First-principles data

When the band of the twist of CH2 bonded to two C (mixed with the wag of CH2 bonded to C and Si; one mode per cell) at the reacting site after the step O-H* + Si(nPr)(OMe)3 → O-Si(nPr)(OMe)2* + MeOH on α-cristobalite SiO2(101) surface with 4.9 single silanol groups per nm² (1.6 nm² supercell) is calculated with r²SCAN+rVV10 (remark: not checked against measurements; the product may have lower forms), the out-of-plane IR intensity per cell is 1.0 km/mol.